{"compound": "ordered ZnSe0.5Te0.5", "space_group": "P3m1", "measured": "ZnSe0.5Te0.5 (alloy, F-43m): band gap 2.3 eV", "method": "HSE06 hybrid DFT", "theoretical Eg (direct) [eV]": 1.564}
{"compound": "Cu2AlGa3O8", "space_group": "R-3m", "method": "r2SCAN meta-GGA", "remark": "without LO-TO splitting", "highest optical phonon frequency at Γ [1/cm]": 709}
{"compound": "YScCu2Ga2", "space_group": "P-3m1", "system": "at p = 9 GPa", "method": "r2SCAN meta-GGA", "remark": "without LO-TO splitting", "highest optical phonon frequency at Γ [1/cm]": 272}
{"compound": "Ge5SSe3Te", "space_group": "R3m", "method": "PET-OMAD-S (machine-learned potential)", "lowest Γ-point phonon frequency excluding acoustic modes (imaginary reported as negative) [1/cm]": 41.76, "direction-averaged lattice contribution to the thermal conductivity at 300 K [W/(m·K)]": 1.453, "basal-plane (⊥ c) lattice thermal conductivity at T = 300 K [W/(m·K)]": 1.622, "c-axis lattice thermal conductivity at 300 K [W/(m·K)]": 1.113, "isotopically pure lattice thermal conductivity κ_pure at 300 K, averaged over x, y and z [W/(m·K)]": 1.461}